Computed values

trigonal HfPt2Se4Te2 (P-3m1, no. 164) (in the TiPt2Se4Te2 lattice) was studied in DFT-HSE06 (remark: doubtful), where its DOS within ~0.2 eV of EF equals 0.157 states/eV per atom.